Calculated properties

Mn3Ni7Ge2 [I4/mmm] / r²SCAN / max. atomic moment: 3.73 μ_B / Js: 1.27 T / magnitude of the spin polarization at the Fermi level: 15 % / ferromagnetic stabilization energy relative to the lowest competing magnetic order: 30 meV per magnetic atom